Within r2SCAN, the 42 Zn atoms in a-In–Ga–Zn–O with cation ratio In:Ga:Zn = 1:3:6 (quenched structure 7, no defects) (remark: not checked against measurements; a learned potential made the glass) is found to have a Zn 1s XPS binding energy shift from the all-Zn average (initial-state approximation, mean of the 38 sites coordinated to 4 O) of 0.00 eV and a Zn 1s XPS binding energy shift from the all-Zn average (initial-state approximation, mean of the 3 sites coordinated to 5 O) of -0.16 eV.